Q: What does DFT (r2SCAN) give for Zn2SnO4 (P4122) doped to 1.5×10²¹ cm⁻³ with Ta on the Zn sublattice (6.25% of sites) (neutral dopant in a periodic supercell, site coordinated by 6 O, undoped r2SCAN lattice parameters, site symmetry 1, without SOC) (remark: not checked against measurements; its carriers are neither clearly free nor bound)?
A: The mean energy of the second-lowest majority-spin tantalum d level in the conduction band above the valence band maximum is 4.79 eV, the E − E_V at the bottom of the second-lowest majority-spin Ta d conduction-band level is 4.33 eV, the upper edge of the second-lowest majority-spin tantalum d level in the conduction band above the valence-band maximum is 5.43 eV, the fractional occupancy of the second-lowest Ta d-derived level in the conduction band, majority spin is 0.0 % and the fraction on the tantalum atom of the second-lowest majority-spin Ta d level in the conduction band is 48 %.